Co/Si-terminated CoSi(100) with one Co atom 3.0 Å below the surface replaced by Rh
functional: BEEF-vdW on rescaled rev-vdW-DF2 geometries
remark: the same calculation in rev-vdW-DF2 missed its lab check on pure metals
energy of the impurity at this site relative to the same kind of site 4.3 Å deep (negative means more stable here): -0.07 eV